Calculated properties

Formula & Symmetry & Functional & Remark & Result \\
\hline
Ge1 La1 Te3 & P2$_1$/c & r2SCAN+rVV10 shifted to the HSE06 gap & - & long-wavelength refractive index 3.20; ion-clamped dielectric constant 10.2; refractive index at a wavelength of 589 nm 4.18; Δn(λ → ∞) 0.108; birefringence (λ = 589 nm) 0.443; energy at which direct absorption first reaches 1 per micrometre 1.74 eV \\
Hg3S2F2 & I213 & r2SCAN shifted to the HSE06 gap & - & long-wavelength refractive index 2.31; ion-clamped dielectric constant 5.33; refractive index at a wavelength of 589 nm 2.41; Abbe number 16; energy at which direct absorption first reaches 1 per micrometre 3.45 eV; calculated optical absorption onset relative to E$_g$ 0.19 eV \\
lithium bismuth sulfide Li$_5$BiS$_4$ & Immm & r2SCAN shifted to the HSE06 gap with spin–orbit coupling & - & long-wavelength refractive index 2.51; ion-clamped dielectric constant 6.32; refractive index at a wavelength of 589 nm 2.99; Δn(λ → ∞) 0.091; birefringence (λ = 589 nm) 0.442; energy at which direct absorption first reaches 1 per micrometre 2.20 eV \\
C$_{12}$H$_{11}$CdCl$_2$N$_5$O$_3$ & P-1 & r2SCAN+rVV10 shifted to the HSE06 gap & - & long-wavelength refractive index 1.87; ion-clamped dielectric constant 3.51; refractive index at a wavelength of 589 nm 1.97; Δn(λ → ∞) 0.549; birefringence (λ = 589 nm) 0.703; Abbe number 10 \\
lead bismuth selenide Pb$_2$Bi$_2$Se$_5$ & P-3m1 & r2SCAN+rVV10 shifted to the HSE06 gap & - & long-wavelength refractive index 4.09; ion-clamped dielectric constant 16.8; refractive index at a wavelength of 589 nm 5.57; Δn(λ → ∞) 0.101; birefringence (λ = 589 nm) 0.879; energy at which direct absorption first reaches 1 per micrometre 1.35 eV \\
Rb2PbSnCl6 & P21/c & r2SCAN shifted to the HSE06 gap with spin–orbit coupling & - & long-wavelength refractive index 1.99; ion-clamped dielectric constant 3.96; refractive index at a wavelength of 589 nm 2.19; Δn(λ → ∞) 0.029; birefringence (λ = 589 nm) 0.029; energy at which direct absorption first reaches 1 per micrometre 2.17 eV \\
sodium gold iodide NaAuI$_6$ & P-1 & r2SCAN+rVV10 shifted to the HSE06 gap & - & long-wavelength refractive index 2.82; ion-clamped dielectric constant 7.96; refractive index at a wavelength of 589 nm 2.82; Δn(λ → ∞) 0.607; birefringence (λ = 589 nm) 1.233; energy at which direct absorption first reaches 1 per micrometre 1.63 eV \\
Rb4AgAuSb2 & C2/m & r2SCAN+rVV10 shifted to the HSE06 gap & - & long-wavelength refractive index 2.62; ion-clamped dielectric constant 6.88; refractive index at a wavelength of 589 nm 3.33; Δn(λ → ∞) 0.554; birefringence (λ = 589 nm) 1.007; energy at which direct absorption first reaches 1 per micrometre 2.22 eV \\
aluminum chromium niobium oxide AlCrNbO$_6$ & P4$_2$nm & r2SCAN+U shifted to the HSE06 gap & - & long-wavelength refractive index 2.50; ion-clamped dielectric constant 6.26; refractive index at a wavelength of 589 nm 2.89; Δn(λ → ∞) 0.010; birefringence (λ = 589 nm) 0.309; energy at which direct absorption first reaches 1 per micrometre 1.67 eV \\
K3CeP2 & Ibam & r2SCAN+rVV10 shifted to the HSE06 gap & - & long-wavelength refractive index 2.23; ion-clamped dielectric constant 4.96; refractive index at a wavelength of 589 nm 2.47; Δn(λ → ∞) 0.210; birefringence (λ = 589 nm) 0.371; energy at which direct absorption first reaches 1 per micrometre 2.00 eV \\
Au1 Ge1 In1 Se3 & Cmcm & r2SCAN shifted to the HSE06 gap & - & long-wavelength refractive index 3.59; ion-clamped dielectric constant 12.9; refractive index at a wavelength of 589 nm 5.10; Δn(λ → ∞) 0.446; birefringence (λ = 589 nm) 1.297; energy at which direct absorption first reaches 1 per micrometre 1.49 eV \\
Sm3Sb5O12 & I-43m & r2SCAN shifted to the HSE06 gap & 4f levels left out & long-wavelength refractive index 2.11; ion-clamped dielectric constant 4.44; refractive index at a wavelength of 589 nm 2.18; Abbe number 20; energy at which direct absorption first reaches 1 per micrometre 4.27 eV; calculated optical absorption onset relative to E$_g$ 0.01 eV \\
Li4BiCuO6 & C2 & r2SCAN shifted to the HSE06 gap & - & long-wavelength refractive index 2.15; ion-clamped dielectric constant 4.64; refractive index at a wavelength of 589 nm 2.30; Δn(λ → ∞) 0.091; birefringence (λ = 589 nm) 0.108; Abbe number 8.8 \\
Br1 K1 O3 U1 & Cmcm & r2SCAN shifted to the HSE06 gap & - & long-wavelength refractive index 1.84; ion-clamped dielectric constant 3.40; refractive index at a wavelength of 589 nm 1.90; Δn(λ → ∞) 0.081; birefringence (λ = 589 nm) 0.112; Abbe number 20 \\
C18H13ClN2O & P-1 & r2SCAN+rVV10 shifted to the HSE06 gap & - & long-wavelength refractive index 2.00; ion-clamped dielectric constant 3.99; refractive index at a wavelength of 589 nm 2.43; Δn(λ → ∞) 0.731; birefringence (λ = 589 nm) 1.511; energy at which direct absorption first reaches 1 per micrometre 2.14 eV \\
rubidium copper gold sulfide RbCu$_2$AuS$_2$ & C2/m & r2SCAN+rVV10 shifted to the HSE06 gap & - & long-wavelength refractive index 2.36; ion-clamped dielectric constant 5.59; refractive index at a wavelength of 589 nm 2.61; Δn(λ → ∞) 0.407; birefringence (λ = 589 nm) 0.635; energy at which direct absorption first reaches 1 per micrometre 2.63 eV \\
silver copper plutonium oxide Ag$_3$Cu$_2$PuO$_6$ & C2/m & r2SCAN shifted to the HSE06 gap & - & long-wavelength refractive index 2.48; ion-clamped dielectric constant 6.16; refractive index at a wavelength of 589 nm 2.73; Δn(λ → ∞) 0.368; birefringence (λ = 589 nm) 0.529; energy at which direct absorption first reaches 1 per micrometre 2.32 eV \\
thallium calcium bromide TlCaBr$_3$ & Cmcm & r2SCAN+rVV10 shifted to the HSE06 gap & - & long-wavelength refractive index 1.97; ion-clamped dielectric constant 3.90; refractive index at a wavelength of 589 nm 2.03; Δn(λ → ∞) 0.010; birefringence (λ = 589 nm) 0.011; Abbe number 24 \\
calcium tantalum vanadium oxide Ca$_2$TaVO$_6$ & P-1 & r2SCAN+U shifted to the HSE06 gap & - & long-wavelength refractive index 2.08; ion-clamped dielectric constant 4.34; refractive index at a wavelength of 589 nm 2.14; Δn(λ → ∞) 0.043; birefringence (λ = 589 nm) 0.051; energy at which direct absorption first reaches 1 per micrometre 4.21 eV \\
Al1 In1 P2 S8 & P222 & r2SCAN+rVV10 shifted to the HSE06 gap & - & long-wavelength refractive index 2.07; ion-clamped dielectric constant 4.30; refractive index at a wavelength of 589 nm 2.15; Δn(λ → ∞) 0.129; birefringence (λ = 589 nm) 0.137; Abbe number 21 \\
Bi1 Sb3 Se6 & P2$_1$/m & r2SCAN shifted to the HSE06 gap with spin–orbit coupling & - & long-wavelength refractive index 4.16; ion-clamped dielectric constant 17.3; refractive index at a wavelength of 589 nm 4.82; Δn(λ → ∞) 0.597; birefringence (λ = 589 nm) 0.644; energy at which direct absorption first reaches 1 per micrometre 0.85 eV \\
Br1 Ga5 I4 & I4 & r2SCAN+rVV10 shifted to the HSE06 gap & - & long-wavelength refractive index 2.81; ion-clamped dielectric constant 7.88; refractive index at a wavelength of 589 nm 3.28; Δn(λ → ∞) 0.001; birefringence (λ = 589 nm) 0.008; energy at which direct absorption first reaches 1 per micrometre 1.89 eV \\
kröhnkite-type Na$_2$Cd(SO$_4$)$_2$·2H$_2$O & - & r2SCAN shifted to the HSE06 gap & - & long-wavelength refractive index 1.57; ion-clamped dielectric constant 2.48; refractive index at a wavelength of 589 nm 1.58; Δn(λ → ∞) 0.030; birefringence (λ = 589 nm) 0.030; Abbe number 77 \\
EuRuO4 & Pbcn & r2SCAN shifted to the HSE06 gap & - & long-wavelength refractive index 2.54; ion-clamped dielectric constant 6.45; refractive index at a wavelength of 589 nm 2.95; Δn(λ → ∞) 0.096; birefringence (λ = 589 nm) 0.427; energy at which direct absorption first reaches 1 per micrometre 2.52 eV \\